Calculated properties

Formula & Space group & Case & Theory & Remark & Result \\
\hline
Ta$_{2}$Si & No. 140 & off-center C on the Ta site & r2SCAN meta-GGA & not checked against measurements & formation energy relative to the most stable C site in the extreme Ta-rich limit, where a native defect has zero formation energy 5.93 eV; formation energy relative to the most stable C site in the extreme Si-rich limit, where a native defect has zero formation energy 1.01 eV; E$_{f}$ − E$_{f}$,min for C sites at mid-range chemical potentials 2.75 eV \\
clean Ru(0001) surface & - & reaction Ta(NtBu)(NMe2)3 → C10H26N4Ta* + H* (by C-H scission; Ta(NtBu)(NMe2)3 = (tert-butylimido)tris(dimethylamido)tantalum) at a full inhibitor layer of (dimethylamino)trimethylsilane (bound by SiMe3(NMe2) → SiC5H14N* + ½ H2; 1.9 per nm²), 1.57 nm² surface unit cell, gas-phase pressure of 10 Pa & transition-state theory on r2SCAN+rVV10 & not checked against measurements; an unconfirmed saddle; the inhibitors move aside, over an unknown barrier; with estimated vibrations & Arrhenius activation energy for reaction from the adsorbed state (250 °C) 0.73 eV; log10(A / s⁻¹) for the reaction from the adsorbed state at 250 °C 8.8; log10 of the first-order rate constant for reaction of the adsorbed species, in s⁻¹, at 250 °C 1.8; decadic logarithm of the reverse reaction rate constant, k in s⁻¹, at 250 °C 6.6; log10 of the reactive sticking probability at 250 °C -15.9 \\
Cu & No. 225 & densely packed, square-faceted A step on the (111) facet, unreconstructed monatomic step, vicinal (335) surface, terrace width 8.0 Å, averaged over Cu atoms with coordination number 9 (cutoff 3.03 Å) & DFT (PBEsol) & - & atomic shift from the bulk-truncated position perpendicular to the vicinal plane (positive toward the vacuum) -0.03 angstrom; average bond length change relative to bulk -0.8 %; occupied d-band center relative to the Fermi level -2.60 eV \\
Ir(111), with a quarter layer of O in fcc hollows (2×2) & - & C atom (bonded to O and 2 C) of intact adsorbed acetone, coverage 0.98 per nm² & r2SCAN+rVV10 & - & r(C-O) 1.24 angstrom; minimum C–C bond length 1.48 angstrom; longest C–C bond 1.49 angstrom; z coordinate relative to the highest non-hydrogen atom of the slab without adsorbate 2.0 angstrom \\
gaseous FeCl2(CO)2⁻ & - & quartet, anion of: dicarbonyldichloroiron & r2SCAN-D4//ωB97X-D3(BJ) & - & electronic energy of the doublet relative to the quartet 0.04 eV \\
gas-phase dissociative ionization e⁻ + GeMe3(OSiH3) → GeMe2(OSiH3) + CH3⁺ + 2 e⁻ & - & - & B2GP-PLYP-D3(BJ)//ωB97X-D3(BJ) & not checked against measurements & reaction threshold energy from thermochemistry at 0 K 13.17 eV \\
a-Si$_{3}$N$_{4}$ surface at coverages of 4.3 nm⁻² for F and 4.3 nm⁻² for NH & - & (dimethylamino)trimethylsilane adsorbed, cell footprint 1.16 nm² & r2SCAN+rVV10 & one patch of a glass that a learned potential made; the slab has a lower form & change in the cell's dipole moment on adsorption (positive if its positive end points outward) 0.25 e Å; ZPE correction to the adsorption energy 0.06 eV; harmonic ΔS of adsorption at 250 °C and 1 bar -190 J/(mol K) \\
bare NiAl(110) & - & intact adsorbed HfCl4, coverage 1.08 per nm² & r2SCAN on r2SCAN+rVV10 geometries & - & work function after adsorption 4.89 eV \\
tantalum solute at the Σ9 (221)[1$\bar{1}$0] coincidence-site-lattice symmetric tilt boundary in bcc molybdenum & - & area per solute atom of 0.89 nm² & RPBE & only its sign in r2SCAN was checked against measurements & change in Griffith work of interfacial separation per solute atom (Rice-Wang, negative if embrittling), solute kept at the site where cleavage finds it 0.37 eV \\
amorphous InGaZnO4 of low density (5.24 g/cm³) & - & O atom (bonded to 1 In, 1 Ga and 1 Zn at 1.82 to 2.09 Å) (the lower in coupling of 2 such), defect-free, quenched sample 5 & LAK on r2SCAN geometries & such values missed their lab check; a learned potential made the glass & ¹⁷O quadrupolar coupling constant C_Q 4.06 MHz \\
isolated Mo adatom on Ti(0001) & - & - & transition-state theory on RPBE with PBEsol's prefactor & the same calculation in r2SCAN+rVV10 missed its lab check on barriers; functionals disagree on its spin; the prefactor is assumed, and may be tenfold off & per-path rate constant for adatom exchange with a surface atom at 25 °C 6.2e-05 s⁻¹; per-path rate constant for adatom exchange with a surface atom at 100 °C 0.13 s⁻¹; per-path rate constant for adatom exchange with a surface atom at 250 °C 740 s⁻¹; per-path rate constant for adatom exchange with a surface atom at 400 °C 91000 s⁻¹ \\
Ga DB backed by three N atoms near the interface of Si$_{3}$N$_{4}$ with the polar faces of GaN & - & 0.6 Å into the GaN from interface 1, the Ga face, (0001), of GaN against Si3N4, total charge 0, reaction: Ga-H + H′2 → Ga-H′ + HH′ & RPBE & one path at one site in one model; the H2 is bound to the site; not checked against measurements & reactant-state energy measured from the neutral passivated site and a gas-phase H$_{2}$ molecule at infinite separation 1.17 eV; transition state (TS) energy with the non-interacting neutral passivated defect and H$_{2}$ gas molecule as the reference 1.95 eV \\
acetic acid-induced Mo–O scission in MoO$_{2}$(OH)-OMoO$_{2}$OH (a cluster mimicking MoO$_{3}$) in aqueous medium & - & 3 extra explicit H2O, [etchant] = 1 M, incoming ligand coordinates to the metal first & LC-ωPBE-D3(BJ)/SMD//B3LYP-D4 & this method missed its lab check; includes the metal's uptake of water; the metal may hold too few waters; forms with a further bridge, which can be much lower, were left out & reactant-complex free energy at 25 °C, referenced to the free reactants 17.4 kJ/mol; relative Gibbs energy of intermediate 1 (bond intact, new group other than H2O on the metal center, 25 °C, separated reactants = 0) -9.7 kJ/mol; Gibbs energy of the Mo–O bond-forming transition state (TS2) at 25 °C measured from the reactants at infinite separation 32.5 kJ/mol; G(INT2) − G(separated reactants) at 25 °C (bond intact, new non-aqua ligand on the metal) 8.2 kJ/mol; ΔG(separated reactants → H-transfer TS3) at 25 °C 14.9 kJ/mol; Gibbs free energy at 25 °C of the 3rd intermediate (bond uncleaved, newly coordinated non-aqua ligand on the metal) minus that of the isolated reactants 18.2 kJ/mol \\
gaseous Hdmpd & - & name: 2,4-dimethyl-1,3-pentadiene & ωB97M-V without VV10//ωB97X-D3(BJ) & - & total dipole moment 0.52 D; mean electronic polarisability at zero frequency 13.6 Å^3 \\
Ti$_{2}$N & No. 136 & interstitial H diffusion, without tunneling correction, parallel to [001] (fastest direction), H$_{2}$ pressure of 1 bar, dilute-solution approximation, ignoring compound precipitation & PBEsol + harmonic transition-state theory on rescaled r2SCAN geometries and vibrations & not checked against measurements; rough, as the barrier is comparable to kT; beyond the dilute limit, so only a formal value & log₁₀ of the permeability Φ (atoms m⁻¹ s⁻¹) at 100 °C 26.8; log₁₀ of the permeability Φ (atoms m⁻¹ s⁻¹) at 400 °C 23.4; log₁₀ of the permeability Φ (atoms m⁻¹ s⁻¹) at 800 °C 21.8 \\
cubic InP & No. 216 & Co substituting for In (Co$_\text{In}$) & DD-RSH-CAM & this charge state isn't settled & nearest-neighbour Co–P distance, charge state -1 2.44 angstrom; cobalt displacement from the lattice site in the -1 charge state 0.04 angstrom \\
amorphous In-Ga-Zn oxide (In:Ga:Zn = 1:1:2) & - & Zn atom (bonded to 4 O; 2.89 Å from the defect) at interstitial H (charge -1; as a hydroxyl; nearest metals Ga at 2.4 Å, In at 2.6 Å, Zn at 2.9 Å, Ga at 3.1 Å and Ga at 3.3 Å) & LAK on r2SCAN geometries & such values missed their lab check; a learned potential made the glass; metals trap two of the electrons, and in HSE06 such forms are almost never as stable as charge +1; includes a lasting rearrangement of the glass & ⁶⁷Zn quadrupole coupling C_Q (eQV_zz/h) 17.0 MHz \\
Ge & No. 227 & Pd interstitial at an extrinsic (111) SF, q = 0 & HSE06 on r2SCAN geometries (VASP) & not checked against measurements & E$_{seg}$ at the lowest-energy site in or beside the fault (negative means bound) -0.087 eV \\
V adatom on free-standing graphene with a divacancy & - & - & HSE06+rVV10 on r2SCAN+rVV10 geometries & the same calculation in r2SCAN+rVV10 missed its lab check & E$_{ads}$ at the most favorable site, referenced to the isolated atom, positive for binding 6.30 eV; saddle-point energy for passing through, measured from the free-atom limit -5.59 eV; relative energy of the deepest site (zero: adatom on pristine sheet) -5.54 eV; energy change from an adatom on the pristine sheet to the transition state for crossing the sheet -4.83 eV \\
the gas-phase reaction RhCl(CO)2 → Rh(CO)2 + Cl & - & - & RPBE//PBE0-D3(BJ) & not checked against measurements & enthalpy of reaction at 298 K 340.9 kJ/mol \\
gas-phase reaction Al(hfac)I2 → AlI2 + hfac & - & hfac: hexafluoroacetylacetonate & PBE0-D3(BJ) & not checked against measurements & enthalpy of reaction at 298 K 532.5 kJ/mol; Δ$_{r}$S(298 K, 1 bar) 227 J/(mol K) \\
trimethylaluminum (TMA) adsorbed on clean In$_{0.5}$Ga$_{0.5}$As(110) & - & molecularly adsorbed at 0.69 per nm² & RPBE-D3//r2SCAN+rVV10 & the same calculation in r2SCAN+rVV10 missed its lab check; the alloy is an ordered stand-in & adsorption energy referenced to ½ (AlMe3)2 -0.57 eV \\
uncharged aqueous species [MoO$_{2}$Cl(OH)(H$_{2}$O)$_{2}$] & - & six-coordinate, distorted octahedral, singlet spin state & ωB97M-V/SMD//B3LYP-D4 with no outer waters & - & Mo IAO atomic charge 1.78 e; partial charge of the coordinated chlorine atom in the intrinsic atomic orbital basis -0.52 e; average intrinsic atomic orbital (IAO) charge per coordinated water molecule 0.13 e; IAO atomic charge averaged over the oxo O atoms -0.57 e; net charge of the coordinated OH group in the intrinsic atomic orbital basis -0.38 e; most positive IAO partial charge among the hydrogen atoms 0.436 e \\
zincblende GaP & - & P-on-Ga antisite defect (P$_\text{Ga}$), minimum-energy configuration at every charge state & HSE06 hybrid DFT & not checked against measurements & trap level E$_{t}$ − E$_{v}$ (2+/+) 1.10 eV; pressure coefficient of the (+2/+1) transition level relative to the valence band maximum 13 meV/GPa; d[E$_{C}$ − ε(+2/+1)]/dP -33 meV/GPa \\